First-principles data

Task: estimate the LDA result for tetragonal CoNiP2 (space group P4/mmm).
Answer: calculated E_g 0.00 eV